- tetragonal lithium calcium germanate (I-4): HSE computed bandgap energy 5.55 eV
- Cs3PtI (R3c): HSE computed bandgap energy 1.67 eV
- rhombohedral Rb4BiSbCl12 (R-3): HSE computed bandgap energy 0.94 eV
- Rb2PtS2 (Immm): an optimally tuned hybrid with spin-orbit coupling computed bandgap energy 3.02 eV
- Li2MgGe5 (I-42d): HSE computed bandgap energy 0.64 eV
- monoclinic Lu3RhO6 (P21/c): HSE computed bandgap energy 3.72 eV
- hexagonal MnCoSi: r²SCAN computed bandgap energy 0.00 eV
- SnGe8Si (Cm): r²SCAN computed bandgap energy 0.31 eV
- orthorhombic CsSb2F7 (Fmm2): r²SCAN computed bandgap energy 4.02 eV
- orthorhombic iron(III) oxyfluoride (Pmn21): HSE computed bandgap energy 3.92 eV
- ilmenite sodium metaniobate: HSE computed bandgap energy 5.66 eV [experiment: NaNbO3 (Pbcm): band gap 3.4 eV (photoconductivity)]
- trigonal Mg2HgF6 (P-31m): HSE computed bandgap energy 5.00 eV
- orthorhombic Zr7Zn2Te2 (Imm2): r²SCAN computed bandgap energy 0.00 eV
- rhombohedral Cu2ReCl6 (R-3): HSE computed bandgap energy 2.14 eV
- hexagonal ThRhGa (P-62m): r²SCAN computed bandgap energy 0.00 eV
- orthorhombic trisilicon tetranitride (Pbam): r²SCAN computed bandgap energy 3.81 eV [experiment: Si3N4 (amorphous): band gap 5.0 eV (approximate value)]
- NaPd3SiP (Imm2): r²SCAN computed bandgap energy 0.00 eV
- monoclinic LiBe(SO4)F (C2): HSE computed bandgap energy 8.58 eV
- CsYCd3Te5 (R3m): HSE computed bandgap energy 1.93 eV
- MnNbI4Cl2 (C2): r2SCAN+U+rVV10 computed bandgap energy 0.46 eV
- rhombohedral Ba2AcNbO6 (R-3): HSE computed bandgap energy 4.73 eV
- tetragonal lutetium oxide fluoride (I41md): r²SCAN computed bandgap energy 4.56 eV
- rhombohedral K4NiP2 (R-3m): r2SCAN+rVV10 computed bandgap energy 0.85 eV
- monoclinic MnSe2O5 (C2/c): r2SCAN+U+rVV10 computed bandgap energy 2.62 eV